Computed values

DD-r2SCAN predicts that silicon incorporated on the aluminum sublattice paired with oxygen incorporated on the arsenic sublattice in zincblende AlAs [F-43m, #216] (minimum-energy configuration at every charge state) (remark: the pair may not be bound; not checked against measurements) has a charge-state transition level (+2/+1) referenced to the VBM of 0.27 eV, a linear pressure coefficient of ε(+2/+1) − E_VBM of -102 meV/GPa and a d(EC − ET)/dp, +2/+1 level of 84 meV/GPa.
DFT (r2SCAN) gives copper incorporated on the yttrium sublattice in cubic Y₂O₃ (Y site, CN = 6 (O), d_avg = 2.28 Å, M = 1 μB (q = -1), 0 μB (q = -2)) (remark: it has rearranged away from the named sites; this method missed its lab check) a charge-state transition level (-1/-2) referenced to the VBM of 2.68 eV and a charge-state transition level (-1/-2) under the CBM of 1.99 eV.
DD-r2SCAN gives Ga on As's site in zinc-blende GaAs [F-43m] (in its lowest form at each charge) a charge-state transition level (-1/-2) referenced to the VBM of 0.74 eV, a linear pressure coefficient of ε(-1/-2) − E_VBM of 9 meV/GPa and a d(EC − ET)/dp, -1/-2 level of 105 meV/GPa.
DD-RSH-CAM gives interstitial ruthenium in 2H-MoTe₂ [P6₃/mmc, #194] (remark: a lower state may be missing; less sure for a partly filled d or f shell; this method missed its lab check) a charge-state transition level (+1/0) referenced to the VBM of 0.33 eV, a donor ionization energy (+1/0) of 0.81 eV, an acceptor ionization energy (0/-1) of 0.81 eV and a charge-state transition level (0/-1) under the CBM of 0.33 eV.
DD-RSH-CAM + a hydrogenic model with r2SCAN's band mass predicts that K on Sb's site in rhombohedral Sb2Te3 [R-3m] (remark: an unsure finite-size correction; spin-orbit coupling matters here, and is left out; this method missed its lab check) has an acceptor ionization energy (0/-1) of 0.00 eV, a charge-state transition level (0/-1) under the CBM of 0.28 eV, a charge-state transition level (-1/-2) referenced to the VBM of 0.00 eV and a charge-state transition level (-1/-2) under the CBM of 0.28 eV.
r2SCAN with HSE06 band edges gives Ta on Sc's site in cubic Sc2O3 [Ia-3] (on the 24d site with 6 O neighbours at a mean 2.12 Å) (remark: spin-orbit coupling matters here, and is left out; less sure for a partly filled d or f shell; a charge may not be stable; the host's gap may be too narrow) a charge-state transition level (+2/+1) referenced to the VBM of 4.53 eV, a charge-state transition level (+2/+1) under the CBM of 1.16 eV, a charge-state transition level (+1/0) referenced to the VBM of 4.64 eV, a donor ionization energy (+1/0) of 1.05 eV, a charge-state transition level (-1/-2) referenced to the VBM of 5.41 eV and a charge-state transition level (-1/-2) under the CBM of 0.28 eV.
hybrid DFT (HSE06) gives arsenic incorporated on the selenium sublattice in cubic ZnSe (minimum-energy configuration at every charge state) (remark: the spin is unsure; not checked against measurements) a charge-state transition level (+1/0) referenced to the VBM of 0.33 eV, a linear pressure coefficient of ε(+1/0) − E_VBM of -110 meV/GPa and a d(EC − ET)/dp, +1/0 level of 183 meV/GPa.
r2SCAN with HSE06 band edges gives interstitial aluminum in ordered Mg₀.₂₅Zn₀.₇₅Se [P-43m, #215] (alloy with ordered site occupancies) (remark: a lower state may be missing; the guest may have taken a host atom's site; an unsure finite-size correction; the host's gap may be too narrow) a charge-state transition level (+3/+1) referenced to the VBM of 1.43 eV and a charge-state transition level (+3/+1) under the CBM of 1.21 eV.
DD-RSH-CAM gives Ir on Ge's site in rutile GeO2 [P42/mnm] (remark: spin-orbit coupling matters here, and is left out; less sure for a partly filled d or f shell; the host's gap may be too wide) a charge-state transition level (+1/0) referenced to the VBM of 2.13 eV, a donor ionization energy (+1/0) of 3.06 eV, an acceptor ionization energy (0/-1) of 3.56 eV and a charge-state transition level (0/-1) under the CBM of 1.63 eV.
r2SCAN+rVV10 on r2SCAN geometries predicts that an extra yttrium atom in fluorosilicate glass (SiOF) with F content of 7% (ensemble mean over amorphous models, lowest-energy site in each) (remark: not checked against measurements; the glass is a bond-switching model; charge or spin leaves the guest in some cells) has a charge-state transition level (+1/0) referenced to the VBM of 5.07 eV.
hybrid DFT (HSE06) predicts that nitrogen incorporated on the oxygen sublattice paired with carbon incorporated on the oxygen sublattice in corundum (Al₂O₃) (minimum-energy configuration at every charge state) (remark: not checked against measurements) has an acceptor ionization energy (0/-1) of 4.23 eV, a linear pressure coefficient of ε(0/-1) − E_VBM of 6 meV/GPa and a d(EC − ET)/dp, 0/-1 level of 45 meV/GPa.
DD-RSH-CAM predicts that beryllium incorporated on the tantalum sublattice in ferroelectric TaLiO₃ [R3c, #161] (remark: the carriers may be the host's own; a charge may not be stable) has a charge-state transition level (+3/+2) referenced to the VBM of 1.30 eV and a charge-state transition level (+3/+2) under the CBM of 5.24 eV.